Computed values

* lithium tetraiodogallate (LiGaI4), atomically thin sheet: AM05 E_vac − E_CBM 4.95 eV
* PdPtSe2S2, atomically thin sheet, uniaxial strain ε_xx = +1.5%, x ∥ shortest lattice vector: HSE06@PBE E_vac − E_CBM 3.96 eV
* WMoTe4, atomically thin sheet: PBEsol E_vac − E_CBM 3.80 eV
* Bi4Sb2Te9, atomically thin sheet: PBE+D3 (remark: doubtful) E_vac − E_CBM 4.32 eV
* Mg2SnBr6, atomically thin sheet, under an in-plane biaxial strain of -1.6%: PBEsol E_vac − E_CBM 3.41 eV
* Hf4S3Te3Se2, atomically thin sheet, under an in-plane biaxial strain of +2%: WC E_vac − E_CBM 5.07 eV
* Sn2SSe3, atomically thin sheet: PBE (remark: doubtful) E_vac − E_CBM 5.37 eV
* Ge2NCl, atomically thin sheet, under an in-plane biaxial strain of +1%: PBE E_vac − E_CBM 4.00 eV